Calculated properties

formula  symmetry  system  method  remark  result
Al3As2Sb  P6_3mc  (10-10)-oriented surface, 3.6 Å slab  DFT-LDA  -  ionisation energy 5.24 eV
Ag2GeS2Te  Imm2  (010)-oriented surface, 5.9 Å slab  HSE06 hybrid DFT  -  calculated VBM–CBM gap 1.24 eV
Fe2Ir3Zn  P4/mmm  (110)-oriented surface, 7.6 Å slab  r2SCAN meta-GGA  -  near-Fermi-level density of states (DOS, window half-width ≈ 0.2 eV) 1.060 states/eV per atom; electron spin polarization in an energy window around EF -1.87 %; highest spin moment of any atom 3.179 μ_B
BaBiO6ScSr  R3  -  DFT (PBEsol)  -  volume 14.2 Å³ per atom
CoPt5  -  (110)-oriented slab, thickness ≈ 8 Å, indexed as {100} in the underlying cubic cell, Fe substituted for the outermost Co  DFT (PBEsol)  -  average nearest-neighbor distance ⟨dNN⟩ 2.632 angstrom; height difference Δz between the highest and lowest atoms 5.798 angstrom; dNN between a substituted site and the rest of the film 2.523 angstrom
Mo6NbTi  Amm2  neutral antisite Ti on the Nb sublattice, 32-atom cell, chemical potentials of the pure elements  DFT-LDA  doubtful: it includes the strain energy of another functional's geometry  E_form -0.06 eV
Ba2Cu2S5U  C2/m  neutral Li interstitial defect, calculated in a cell of 30 atoms  r2SCAN meta-GGA  -  cell spin magnetic moment 7 μ_B; highest spin moment of any atom 2.281 μ_B
As3GaIn6P4  Cm  Sn substitutional on As (next to 4 In), substituted fraction x = 1/9  r2SCAN meta-GGA  -  a 7.268 angstrom; unit cell dimension b 4.196 angstrom; c 24.34 angstrom; mean dopant-site bond length (CN = 4) 2.737 angstrom; change in cell volume per atom 1.075 %
Ti5Ge3  P-31m  Bi substituting for Ge, 1 in 18  PET-OMAD-S (machine-learned potential)  -  substitution energy 1.83 eV
Co4IrTi  F-43m  -  DFT (PBEsol)  -  second-order elastic constant C44 112.9 GPa; highest spin moment of any atom 1.505 μ_B; Poisson's ratio (Hill) 0.310
AgW6  R-3  (10-11)-oriented surface, 7.8 Å slab  vdW-DF-cx  -  near-Fermi-level density of states (DOS, window half-width ≈ 0.2 eV) 0.864 states/eV per atom
A15 Cr3Pt  -  -  OFR2  doubtful: it includes the strain energy of another functional's geometry  enthalpy of formation 0.04 eV atom⁻¹
Cl6LiRbSn  P312  -  DFT (PBEsol)  -  lowest ω_opt(Γ) (< 0 if imaginary) 45.59 cm^-1
Cu3Au-type InPt3  -  Y substitutional on In, 12.5% Y-doped  DFT (PBEsol)  -  near-Fermi-level density of states (DOS, window half-width ≈ 0.4 eV) 0.676 states/eV per atom
Al8CuRh2  C2/m  (010)-oriented surface, 6.8 Å slab  AM05  -  calculated VBM–CBM gap 0.00 eV
LaNaS4Sr2  P2/m  neutral Sr monovacancy (site 1 of 2), calculated in a cell of 32 atoms  N12  doubtful: the moment doesn't fit the electron count, so bands are partly filled on this k-mesh  calculated largest gap near EF 2.136 eV; calculated electronic gap between occupied and empty levels 0.000 eV